First-principles data

matlockite (PbClF); DFT-r2SCAN; per-axis rms displacement of Pb atoms from equilibrium at 0 K 0.039 Å; per-axis rms displacement of Cl atoms from equilibrium at 0 K 0.062 Å; per-axis rms displacement of F atoms from equilibrium at 0 K 0.068 Å
tetragonal Ge1 O6 Sn1 V1 (P4_2nm, no. 102); r2SCAN+U; per-axis rms displacement of Sn atoms from equilibrium at 0 K 0.029 Å; per-axis rms displacement of Ge atoms from equilibrium at 0 K 0.033 Å; per-axis rms displacement of V atoms from equilibrium at 0 K 0.036 Å; per-axis rms displacement of O atoms from equilibrium at 0 K 0.051 Å
orthorhombic B3 O6 Tb1 (Pbcn, no. 60); DFT-r2SCAN; per-axis rms displacement of Tb atoms from equilibrium at 0 K 0.031 Å; per-axis rms displacement of B atoms from equilibrium at 0 K 0.050 Å; per-axis rms displacement of O atoms from equilibrium at 0 K 0.055 Å
La5GaSe8 (I-4); r2SCAN+rVV10; per-axis rms displacement of La atoms from equilibrium at 0 K 0.037 Å; per-axis rms displacement of Ga atoms from equilibrium at 0 K 0.066 Å; per-axis rms displacement of Se atoms from equilibrium at 0 K 0.044 Å
trigonal barium tin telluride (Ba2SnTe3) (P-3m1, no. 164); r2SCAN+rVV10; per-axis rms displacement of Ba atoms from equilibrium at 0 K 0.042 Å; per-axis rms displacement of Sn atoms from equilibrium at 0 K 0.057 Å; per-axis rms displacement of Te atoms from equilibrium at 0 K 0.043 Å
trigonal Ca1 Sb4 Te7 (P-3m1, no. 164); r2SCAN+rVV10; per-axis rms displacement of Ca atoms from equilibrium at 0 K 0.053 Å; per-axis rms displacement of Sb atoms from equilibrium at 0 K 0.044 Å; per-axis rms displacement of Te atoms from equilibrium at 0 K 0.041 Å
triclinic copper nickel oxide (CuNi9O10) (P-1, no. 2); r2SCAN+U; per-axis rms displacement of Cu atoms from equilibrium at 0 K 0.038 Å; per-axis rms displacement of Ni atoms from equilibrium at 0 K 0.038 Å; per-axis rms displacement of O atoms from equilibrium at 0 K 0.054 Å
orthorhombic scandium selenide (ScSe3) (Cmcm, no. 63); r2SCAN+rVV10; per-axis rms displacement of Sc atoms from equilibrium at 0 K 0.048 Å; per-axis rms displacement of Se atoms from equilibrium at 0 K 0.043 Å
rhombohedral ordered Bi2Te1.5Se1.5 (R3m, no. 160); r2SCAN+rVV10; per-axis rms displacement of Bi atoms from equilibrium at 0 K 0.038 Å; per-axis rms displacement of Te atoms from equilibrium at 0 K 0.041 Å; per-axis rms displacement of Se atoms from equilibrium at 0 K 0.045 Å
Er3BeCrS7 (P63); DFT-r2SCAN; per-axis rms displacement of Er atoms from equilibrium at 0 K 0.035 Å; per-axis rms displacement of Be atoms from equilibrium at 0 K 0.067 Å; per-axis rms displacement of Cr atoms from equilibrium at 0 K 0.041 Å; per-axis rms displacement of S atoms from equilibrium at 0 K 0.049 Å
melilite-type Ba2FeGe2O7; r2SCAN+U; per-axis rms displacement of Ba atoms from equilibrium at 0 K 0.039 Å; per-axis rms displacement of Fe atoms from equilibrium at 0 K 0.046 Å; per-axis rms displacement of Ge atoms from equilibrium at 0 K 0.038 Å; per-axis rms displacement of O atoms from equilibrium at 0 K 0.063 Å
tetragonal magnesium iron rhodium oxide (MgFeRhO4) (P4_122, no. 91); r2SCAN+U; per-axis rms displacement of Mg atoms from equilibrium at 0 K 0.048 Å; per-axis rms displacement of Fe atoms from equilibrium at 0 K 0.038 Å; per-axis rms displacement of Rh atoms from equilibrium at 0 K 0.029 Å; per-axis rms displacement of O atoms from equilibrium at 0 K 0.051 Å